Computed values

the (010) orthorhombic Ni2GeSi surface in Pmn2_1 (10.5 Å thick film) was studied in PBEsol, where its work function φ equals 4.71 eV.

Within PBE, the (11-20) surface of PbSnSe2 in R-3m (6.5 Å film) is found to have a work function φ of 4.20 eV.

the (110) cubic TaOs2Al surface in Fm-3m (4.4 Å thick film) was studied in PBEsol, where its work function φ equals 4.72 eV.

Within PBEsol, the (001) surface of MnS in Fm-3m (9.9 Å film) (remark: not the ground state) is found to have a work function φ of 4.05 eV.